DFT (LDA) predicts that Cd₂AlIn₃O₈ (R3̄m, #166) (remark: doubtful) has a mh* (harmonic average over directions) of 1.469 m₀. DFT-r2SCAN predicts that a (010)-oriented ordered PtGe₀.₅Si₀.₅ surface (Pmc2₁, #26) (12.0 Å film) has a WF of 4.67 eV. r2SCAN+rVV10 predicts that a (112̄0)-oriented Y₄AgHg₂In surface (R3̄m, #166) (5.2 Å film) has a WF of 3.60 eV. DFT-PBE gives a (112̄0)-oriented Sr₂Ag₂AsPb surface (P6̄m2, #187) (7.1 Å film) a γ_surf of 0.67 J/m^2.